First-principles data

CH$_{2}$CO on Ru(10$\bar{1}$5) was studied in detailed balance with unit sticking on r2SCAN+rVV10//rev-vdW-DF2 (remark: the same calculation in rev-vdW-DF2 missed its lab check on binding energies), where its log10 of the desorption rate constant in s⁻¹ (200 °C) equals -10.0, its log10 of the desorption rate constant in s⁻¹ (300 °C) equals -5.1 and its log10 of the desorption rate constant in s⁻¹ (400 °C) equals -1.7.
Within ωB97M-V/SMD//B3LYP-D4 with no outer waters, the aqueous C$_{6}$H$_{12}$NO$_{4}$⁻ ion (singlet, protonated at alcohol O ×2; ligand, in any protonation state: bicinate) is found to have an intrinsic atomic orbital charge on the most negative donor atom of -0.76 e and an intrinsic atomic orbital charge on the most positive H of 0.372 e.
a single Ir adatom at a B-type step on Ir(111) with Zn in every other edge site was studied in RPBE (remark: the same calculation in r2SCAN+rVV10 missed its lab check on barriers; the adatom is metastable, as it's lower once it enters or rearranges the surface; the added element's arrangement is assumed), where its hopping barrier on the upper terrace equals 0.406 eV, its hopping barrier along the step's foot equals 0.611 eV, its barrier for descending the step by a hop, from its upper edge equals 0.997 eV, its Ehrlich-Schwoebel barrier by a hop (descent saddle less terrace saddle) equals 0.322 eV, its barrier for descending the step by exchange, from its upper edge equals 0.298 eV and its Ehrlich-Schwoebel barrier by exchange (descent saddle less terrace saddle) equals -0.377 eV.
Within r2SCAN-D4//PBE0-D3(BJ), the gas-phase reaction SnH3(NHMe) → SnH4 + HN=CH2 (remark: not checked against measurements) is found to have a reaction enthalpy at 298 K of 96.7 kJ/mol.
HF-exposed hydroxylated m-HfO$_{2}$(001) (starting surface 7.6 bridging OH/nm², HF uptake 3.8 per nm²) (in-plane supercell area: 1.05 nm2) was studied in RPBE//r2SCAN+rVV10, where its shift of the vacuum level from the unmodified surface (against the potential deep in the slab) equals 0.22 eV.
The etch reaction MgF2(s) + 2 Hacac(g) → Mg(acac)2(g) + 2 HF(g) of bulk MgF2 (space group P42/mnm) was studied in RPBE//r2SCAN+rVV10 (remark: only r2SCAN+rVV10 has a lab check's verdict), where its overall reaction energy per atom removed equals 1.83 eV.
polar orthorhombic (Pca21) ZrO2 with Ce on 6.25% of the cation sites ((001) film at 0% biaxial strain, one quasi-random Zr30Ce2O64 cell, single domain, axis 1 the long one and 3 along the polarization as counted from fluorite) was studied in GGA-PBEsol (remark: not checked against measurements), where its elastic constant C44 equals 79 GPa, its elastic constant C55 equals 79 GPa and its elastic constant C66 equals 113 GPa.
monolayer GeS in the SnS structure (ε$_{armchair}$ = -2%, zigzag axis fixed, relaxed from a polar configuration) was studied in HSE06 on r2SCAN+rVV10 geometries (remark: not checked against measurements), where its valence band maximum relative to the vacuum above (at Γ) equals -5.486 eV and its conduction band minimum relative to the vacuum above (at 0.78 of the way from Γ to Y) equals -3.141 eV.
A Zn atom (neighbours O at 1.85, 1.92, 2.02 and 2.19 Å; nearest metal Zn at 2.76 Å; 2.3 Å from the defect) at an O vacancy (charge +2; the missing O was bonded to 2 In and 2 Zn; nearest metals In at 2.0 Å, Zn at 2.2 Å, Zn at 2.3 Å, Ga at 3.4 Å and Ga at 3.8 Å) in amorphous InGaZnO4 of low density (5.24 g/cm³) was studied in LAK ΔSCF on r2SCAN geometries (remark: not checked against measurements; a learned potential made the glass; includes a lasting rearrangement of the glass; without the cell's charged background, about 0.2 eV higher per unit of positive charge), where its core-level Zn 2p binding-energy shift (relative to its element's mean in the defect-free film) equals 0.80 eV.
An O atom (bonded to 4 In at 2.15 to 2.24 Å) in amorphous In-Ga oxide (In:Ga = 3:1) (defect-free, quenched sample 4) was studied in HSE06 on r2SCAN geometries (remark: such values missed their lab check; a learned potential made the glass), where its quadrupole coupling C_Q of ¹⁷O equals 1.85 MHz.
Within ωB97X-D3(BJ), the transition state of the gas-phase ligand exchange ReF6 + Si2H6 → ReHF5 + SiH3SiH2F (doublet path) is found to have a magnitude of the imaginary frequency of 202 cm-1, a Re-Si distance (additional bond between the two reactants) of 3.01 Å, a Re-Si Mayer bond order (additional bond between the two reactants) of 0.20, a total Hirshfeld charge on the first reactant's atoms of -0.16 e and a net spin population on the first reactant's atoms of 1.00.
Within r2SCAN-D4//ωB97X-D3(BJ), dissociative electron attachment to gas-phase YCl$_{3}$(CO) yielding YCl$_{2}$(CO)⁻ + Cl (remark: not checked against measurements) is found to have a thermochemical threshold energy at 0 K of 3.52 eV.
A C interstitial (C$_\text{i}$) in tetragonal Al$_{3}$Zr (space group I4/mmm, No. 139) (Al3Zr-type structure) was studied in r²SCAN (remark: not checked against measurements), where its formation energy relative to that of C's most stable site (extreme Al-rich limit, where a native defect costs no energy) equals 0.10 eV, its formation energy relative to that of C's most stable site (extreme Zr-rich limit, where a native defect costs no energy) equals 0.00 eV and its formation energy relative to that of C's most stable site (chemical potentials midway between their two extremes) equals 0.00 eV.
monolayer NbOBr$_{2}$ in the NbOI$_{2}$ structure (at +1% biaxial strain, uniform polarization reversal at fixed lattice, at the transition state) was studied in r2SCAN+rVV10 (remark: not checked against measurements), where its shortest Nb-O distance (Nb with 6 neighbors) equals 1.81 Å, its longest Nb-O distance (Nb with 6 neighbors) equals 2.10 Å, its shortest Nb-Br distance (Nb with 6 neighbors) equals 2.59 Å and its longest Nb-Br distance (Nb with 6 neighbors) equals 2.69 Å.
the Ne–Te pair (neutral atoms, isolated) (lowest electronic state found, relative to the separated-atom limit) was studied in scalar-relativistic MP2 (remark: not checked against measurements), where its interaction energy (0.5 Å apart) equals 1014.8 eV, its interaction energy (0.6 Å apart) equals 581.6 eV, its interaction energy (0.7 Å apart) equals 358.2 eV, its interaction energy (0.8 Å apart) equals 228.5 eV, its interaction energy (0.9 Å apart) equals 143.5 eV and its interaction energy (1 Å apart) equals 89.08 eV.
The reaction Li* + F* + Hacac(g) → Li(acac)* + HF(g) at a top Li atom (originally bonded to 5 F) on LiF(100) slab (in-plane supercell area: 1.18 nm2) was studied in ωB97M-V//r2SCAN+rVV10 (remark: not checked against measurements), where its reaction energy of the ligand's uptake equals 0.94 eV.
A Ti-on-Si substitution (Ti$_\text{Si}$) in zircon-type HfO$_{4}$Si was studied in r²SCAN (remark: the spin is unsure), where its unpaired electrons (charge 0) equals 0.0, its unpaired electrons (charge -1) equals 1, its unpaired electrons (charge -2) equals 2, its local moment on the Ti atom (charge -1, in its PAW sphere) equals 0.79 μB and its local moment on the Ti atom (charge -2, in its PAW sphere) equals 1.33 μB.
gaseous Cu(nacnac)(PF3) (nacnac: N,N'-dimethyl-2,4-pentanediiminato) was studied in PBE0-D3(BJ), where its dipole moment equals 1.50 D, its HOMO energy equals -5.42 eV, its calculated HOMO-LUMO gap equals 4.48 eV, its zero-point energy equals 537.3 kJ/mol, its standard entropy at 298 K equals 555 J/(mol K) and its harmonic wavenumber of the strongest infrared band equals 878 cm-1.
[InF$_{3}$(OH)(H$_{2}$O)$_{2}$]⁻ in aqueous solution (oct., spin mult. 1) was studied in B3LYP-D4/C-PCM with no outer waters, where its O-H bond length of the most positive H equals 0.972 Å, its zero-point energy equals 169.2 kJ/mol and its coordination number of In equals 6.
CH$_{3}$OH* → CH$_{3}$O* + H* on Ru/Si-terminated RuSi(110) with the CsCl structure was studied in rev-vdW-DF2, where its O-H distance in the transition state (breaking bond) equals 1.31 Å, its magnitude of the transition state's imaginary frequency (rigid slab) equals 1225 cm-1, its net Bader charge on the adsorbate in the transition state equals -0.43 e and its zero-point correction to the forward barrier equals -0.20 eV.
Within transition-state theory on r2SCAN+rVV10, bis(ethylcyclopentadienyl)ruthenium adsorbed on pristine (100) surface of TiN (1.16 nm² periodic slab model) (remark: not checked against measurements; its electronic state is in doubt) is found to have a Arrhenius activation energy of molecular desorption (250 °C) of 1.01 eV, a log10 of the prefactor of molecular desorption in s⁻¹ (250 °C) of 17.9, a log10 of the rate constant of molecular desorption in s⁻¹ (150 °C) of 5.9, a log10 of the rate constant of molecular desorption in s⁻¹ (250 °C) of 8.2, a log10 of the rate constant of molecular desorption in s⁻¹ (350 °C) of 9.8 and a log10 of the rate constant of molecular desorption in s⁻¹ (450 °C) of 10.9.
A Si atom (bonded to 3 H and N) of intact adsorbed trisilylamine on bare NiSi(010), in the setting Pnma, whose b is the shortest axis (coverage 0.89 per nm²) was studied in RPBE ΔSCF on r2SCAN+rVV10 geometries (remark: its lab check passed, but had no case like this; the thin slab distorts; the surface is metastable, as it has a lower form; partly dissociated, with a bond stretched by over 18%; at best metastable, as a reacted form is lower), where its core-level Si 2p3/2 binding energy (from the Fermi level, calibrated to one measured line) equals 101.31 eV and its core-level Si 2p3/2 binding-energy shift (relative to the substrate's own line) equals 1.63 eV.
Mo(HN(CH3)2)(N(CH3)2)3(NH) adsorbed on Mo/N-terminated β-Mo2N(001) was studied in rev-vdW-DF2, where its shortest bond from adsorbate Mo to surface Mo equals 2.84 Å, its shortest bond from adsorbate N to surface Mo equals 1.99 Å, its longest Mo-N bond length within the adsorbate equals 2.40 Å and its longest C-N bond length within the adsorbate equals 1.48 Å.
Within r2SCAN on r2SCAN+rVV10 geometries, the reaction Si-H + HF → Si-F + H2 of one molecule with one Si-H bond in hydrogenated amorphous silicon carbon nitride (SiCN:H) with 39 at.% H (model composition Si$_{36}$N$_{22}$C$_{28}$H$_{54}$) (at one 1.5 Å bond picked for a low product, with the attacked Si bonded to 1 H, 2 N and 1 C, and the leaving H to 1 Si) (remark: the same calculation in r2SCAN+rVV10 missed its lab check on reaction energies; the glass is a bond-switching model) is found to have a reaction energy (from the free gas and the empty glass, with the by-product removed to the gas, negative if favourable) of -1.59 eV.
Within r2SCAN+rVV10 on rescaled rev-vdW-DF2 geometries, B_Mo defect at a depth of 0.1 Å in Mo/Si-terminated tetragonal MoSi$_{2}$(110) (B moves off-site on relaxation) (remark: the same calculation in rev-vdW-DF2 missed its lab check on pure metals) is found to have a substitution energy (B taken from gaseous BH3 minus 3/2 H2, Mo returned to solid Mo) of 1.65 eV.
Within PBE0-D3(BJ)//ωB97X-D3(BJ), gaseous Ga(NCO)2 (name: bis(isocyanato)gallium) (remark: not checked against measurements) is found to have a vertical ionization energy of 9.06 eV, an adiabatic ionization energy of 8.05 eV, a vertical electron affinity of 2.40 eV, an adiabatic electron affinity of 3.08 eV and an anion vertical detachment energy of 3.73 eV.
the aqueous oxidation of the Ga-P bond of GaCl2(H2O)-PH2 (a cluster model of GaP) by H2O2 (3 further explicit waters, etchant at 1 mol/L, multistep oxidation) was studied in r2SCAN-D4/SMD//B3LYP-D4 (remark: this method missed its lab check; includes the metal's uptake of water; the metal may hold too few waters), where its Gibbs energy of the fourth transition state relative to the separated reactants (Ga-P breaks, 25 °C) equals -304.8 kJ/mol and its Gibbs energy of the product complex relative to the separated reactants (25 °C) equals -342.3 kJ/mol.
Tetrakis(dimethylamido)hafnium adsorbed on a full inhibitor layer of 2,2,6,6-tetramethyl-3,5-heptanedione (enol) (bound by Hthd + OH* → C11H19O2* + H2O; 1.4 per nm²), less one molecule per cell, on amorphous SiO2 with 4.1 OH per nm² (1.45 nm² cell) was studied in rev-vdW-DF2//r2SCAN+rVV10 (remark: not checked against measurements; one patch of a glass that a learned potential made; the slab has a lower form), where its molecular adsorption energy (negative if bound) equals -0.96 eV.
COH on Ni(111) was studied in optB88-vdW//rev-vdW-DF2 (remark: the same calculation in rev-vdW-DF2 missed its lab check), where its formation energy (against CH4(g), H2O(g) and H2(g)) equals 1.23 eV.
Si migration by the interstitial mechanism in HfN (space group Fm-3m) was studied in r²SCAN (remark: not checked against measurements), where its migration barrier (in all three dimensions) equals 3.34 eV, its solution energy at the highest saddle (against bulk Si) equals 10.68 eV, its energy of the true interstitial above the lowest form, where it takes a host atom's site equals 3.24 eV and its migration barrier as a true interstitial, never resting on a host atom's site equals 0.88 eV.
Within RPBE on rescaled r2SCAN geometries, an unsupported (100) film with a thickness of 3.94 nm, made of cubic Mo (space group Im$\bar{3}$m, No. 229) (25 monolayers, 300 K, transport along [011]) (remark: not checked against measurements) is found to have a ballistic conductance per width (Fermi level shifted by -0.2 eV) of 40.5 G₀/nm, a ballistic conductance per width (Fermi level shifted by -0.1 eV) of 43.8 G₀/nm, a ballistic conductance per width (Fermi level shifted by +0.1 eV) of 41.6 G₀/nm and a ballistic conductance per width (Fermi level shifted by +0.2 eV) of 45.2 G₀/nm.
the oxidative attack of H$_{2}$O$_{2}$ on the Ge–Si bond of the Ge(OH)$_{3}$–SiH$_{3}$ cluster model of SiGe in water (stepwise oxidative pathway, 1 M etchant, 3 added explicit waters) was studied in PBE0-D3(BJ)/SMD//B3LYP-D4 (remark: this method missed its lab check), where its Gibbs energy of the reactant complex relative to the separated reactants (25 °C) equals 15.9 kJ/mol, its Gibbs energy of the first transition state relative to the separated reactants (Si-O forms and 2 H transfers, 25 °C) equals 65.1 kJ/mol, its Gibbs energy of the first intermediate relative to the separated reactants (with the bond whole, 25 °C) equals 65.6 kJ/mol, its Gibbs energy of the second transition state relative to the separated reactants (Ge-Si breaks and H transfer, 25 °C) equals 73.6 kJ/mol, its Gibbs energy of the second intermediate relative to the separated reactants (with the bond broken and nothing in its place, 25 °C) equals 1.7 kJ/mol and its Gibbs energy of the third transition state relative to the separated reactants (Si-O forms and H transfer, 25 °C) equals 51.4 kJ/mol.